Computed values

AgRh₂Y₃ (P4/mmm), lattice fixed to that of Sc₃Rh₂Ag | r2SCAN | phonon-limited in-plane resistivity ρab at 300 K: 12.10 μΩ-cm | phonon-induced electrical resistivity in the c direction at 300 K: 15.44 μΩ-cm | EPC constant λ: 0.324 | electron MFP at 300 K: 9.851 nm
TiVAlN (P-6m2), on the lattice of TiTaAlN | PBEsol | phonon-limited in-plane resistivity ρab at 300 K: 43.00 μΩ-cm | phonon-induced electrical resistivity in the c direction at 300 K: 84.52 μΩ-cm | EPC constant λ: 0.466 | electron MFP at 300 K: 3.007 nm
Al₃CuY₃Ge₂ (P-62m) | r2SCAN | phonon-limited in-plane resistivity ρab at 300 K: 35.82 μΩ-cm | phonon-induced electrical resistivity in the c direction at 300 K: 45.90 μΩ-cm | EPC constant λ: 0.416 | electron MFP at 300 K: 5.913 nm
BaAuMg2Si (I4mm), on the lattice of BaAuIn2Si | r2SCAN | phonon-limited in-plane resistivity ρab at 300 K: 24.52 μΩ-cm | phonon-induced electrical resistivity in the c direction at 300 K: 15.24 μΩ-cm | EPC constant λ: 0.296 | electron MFP at 300 K: 9.706 nm